Simulation summary

Task: estimate the PBEsol result for InGaMgO4 in R3m.
Answer: static dielectric constant 9.9

Q: What does r2SCAN give for Na2Ge4O9 in Pca21?
A: The static dielectric constant is 9.1.

Q: What does r2SCAN give for weberite-type La3NbO7 in Pnma (+2.4% biaxial strain in (100), no Poisson relaxation)?
A: The static dielectric constant is 35.2.

Q: What does r2SCAN give for rhombohedral USrO4?
A: The static dielectric constant is 19.3.

Q: What does PBEsol give for TiO2 (titania) in P63/mmc (under 6 GPa pressure)?
A: The static dielectric constant is 6.2.
Experiment gives TiO2 (phase not stated) at ambient pressure a static permittivity of 104 (ceramic, at 3 GHz).

Task: estimate the PBEsol result for ScGaAl2O6 in P-3m1 (on the lattice of ScInAl2O6).
Answer: static dielectric constant 18.0

Q: What does PBEsol give for KH2PO3S in Cm (+1% (001) biaxial strain)?
A: The static dielectric constant is 7.0.

Task: estimate the PBEsol result for LaSeF (lanthanum fluoride selenide) in P63/mmc.
Answer: static dielectric constant 18.7

Task: estimate the PBEsol result for Na2I3BrF2 in I4mm (remark: doubtful).
Answer: static dielectric constant 8.3

Q: What does PBEsol give for Mg2SnSiN4 in I-42m?
A: The static dielectric constant is 9.5.

Q: What does r2SCAN give for Ga2PAs in Cm (+3% biaxial strain in (010), no Poisson relaxation) (remark: doubtful)?
A: The static dielectric constant is 13.5.

Task: estimate the r2SCAN result for BeZnSeTe in Pmm2 (-2% biaxial strain in the (010) plane).
Answer: static dielectric constant 9.1